Formula  System  Theory  Remark  Log10 of the rate constant of crossing the barrier in s⁻¹ (from the adsorbed state, 800 °C)  Log10 of the rate constant of crossing the barrier in s⁻¹ (from the adsorbed state, 1000 °C)
clean Si(001)-(2×1) under +1.5% biaxial strain  reaction SiH2Cl2(g) → SiHCl2* + H* (dissociative adsorption) at the two atoms of one dimer (bare Si and bare Si), 2.44 nm² surface cell  transition-state theory on HSE06-D3(BJ)//r2SCAN+rVV10  r2SCAN+rVV10 missed its lab check on barriers  10.5  10.7